Calculated properties

Task: estimate the r2SCAN+rVV10 result for a film of orthorhombic VB(010) on hexagonal Mg(10$\bar{1}$1), fit 3.
Answer: work of separation 3.18 J/m², shortest distance across 2.47 Å and contact potential -0.0888 eV